## CdZn3O4 (Pmn21)
HSE06 results
total magnetic moment per atom: 0.00 Bohr magnetons per atom

## NaAsF6 (#225)
r2SCAN+rVV10 results
total magnetic moment per atom: 0.00 Bohr magnetons per atom

## Cu11Ga3 (Amm2)
r2SCAN results
total magnetic moment per atom: 0.00 Bohr magnetons per atom

## As2Te2S (#166)
rev-vdW-DF2 results
heat of formation: -0.07 eV per atom